First-principles data

Formula, Symmetry, Case, Functional, Remark, Surface energy γ [J/m²]
Nb6Ti2Zr(010) surface, "C2/m, No. 12", 6.9 Å thick film, HSE12s, doubtful: it includes the strain energy of another functional's geometry, 2.1
Sn2La4O(100) surface, "I4/mmm, No. 139", 4.8 Å thick film, HSE06, doubtful: it includes the strain energy of another functional's geometry, 0.8
MgHf2Ni4Al, P-3m1, "(10-10) surface, 7.1 Å film", LDA, doubtful: it includes the strain energy of another functional's geometry, 2.8
Ga6Mn5(001) surface, "Immm, No. 71", 11.8 Å thick film, HSE06, doubtful: it includes the strain energy of another functional's geometry, 0.7
InNi2Mg(10-10) surface, "P6_3/mmc, No. 194", 3.7 Å thick film, HSEsol, doubtful: it includes the strain energy of another functional's geometry, 1.8
ScYAs(100) surface, "P4/nmm, No. 129", 8.1 Å thick film, HSE06, doubtful: it includes the strain energy of another functional's geometry, 1.2
CuZnGaSe3, Cm, "(010) surface, 5.9 Å film", PBEsol, -, 0.4
IrGe2, Fm-3m, "(110) surface, 12.5 Å film", PBEsol, -, 1.2
YIrSi, Pnma, "(010) surface, 4.2 Å film", PET-OMat-S (machine-learned potential), -, 1.3
Al3Ag(100) surface, "P4/nmm, No. 129", 8.6 Å thick film, r2SCAN, -, 1.0
Cu2SiTe3(010) surface, "Cc, No. 9", 18.7 Å thick film, HSE06, doubtful: it includes the strain energy of another functional's geometry, 0.5
Y5Bi4Te, I4/m, "(110) surface, 13.9 Å film", PBEsol, -, 0.9